Calculated properties

| Formula | Space group | Theory | Shear modulus [GPa] | Young's modulus E [GPa] |
|---|---|---|---|---|
| MgCuAl3 | Pmma, orthorhombic | r2SCAN+rVV10 | 51 | 128 |
| LaCuO3 | R-3c, rhombohedral | r2SCAN+rVV10 | 68 | 181 |